Calculated properties

compound; symmetry; system; method; remark; surface energy [J/m2]
TaPt2 (1 1 0) surface; Immm, #71; -; r2SCAN meta-GGA; -; 1.96
PtAuAsS2 (0 1 0) surface; Cmc2_1, #36; -; r2SCAN meta-GGA; may be polar; 0.52
NiOsSb4; C2/m; (001) surface, no spin; r²SCAN+rVV10; -; 1.33
Mg4Ag3Sn (0001) surface; R-3m, #166; -; r2SCAN meta-GGA; -; 0.83
Ni3Sn (11-20) surface; P6_3/mmc, #194; no spin; r2SCAN meta-GGA; -; 1.75
La11Ga20SbO48 (0 0 1) surface; F222, #22; -; r2SCAN meta-GGA; -; 1.30
Ag3(CO3)2 (1 0 0) surface; P-1, #2; -; r2SCAN meta-GGA; -; 0.22
Sr2(CN2)F2; Cmce; (310) surface; r²SCAN+rVV10; -; 0.78
Ti6ZnSb (2 2 1) surface; Pm-3, #200; -; DFT (PBEsol); -; 1.96
PtTi3N2 (10-12) surface; P6_3/mmc, #194; -; r2SCAN meta-GGA; -; 1.98
BeCdGe2As4 (1 0 3) surface; I-4, #82; -; r2SCAN meta-GGA; may be polar; 0.72
Y7Pt3; P63mc; (10-10) surface; r2SCAN meta-GGA; -; 1.06
NiSi64 (02-21) surface; R-3m, #166; no spin; r2SCAN meta-GGA; -; 1.57
MoPt3Si4 (1 1 8) surface; Pnma, #62; -; r2SCAN meta-GGA; -; 1.87
AuSi; Cmcm; (310) surface; r2SCAN meta-GGA; -; 0.73
half-Heusler TaRhSn (1 1 1) surface; -; -; r2SCAN meta-GGA; may be polar; 2.12
SnC6P2H18Cl4 (0 1 1) surface; P2_1/c, #14; -; r2SCAN meta-GGA; -; 0.06
ZrAsTe (0 1 0) surface; Immm, #71; -; r2SCAN meta-GGA; -; 0.38
Ga4GeC4 (0001) surface; P6_3mc, #186; -; r2SCAN meta-GGA; -; 0.47
chalcopyrite AgInSe2; I-42d; (101) surface; r²SCAN+rVV10; -; 0.46
pyrochlore Y2Mn2O7 (1 1 0) surface; -; -; r2SCAN meta-GGA; may be polar; 1.57
Pb5Ti5O14 (1 2 2) surface; P1, #1; -; DFT (PBEsol); perhaps lowered by a distortion; 0.78
Nb3AlC2 (10-11) surface; P6_3/mmc, #194; -; r2SCAN meta-GGA; -; 2.36
Nb4Ru; R-3m; (01-18) surface; r2SCAN meta-GGA; -; 2.63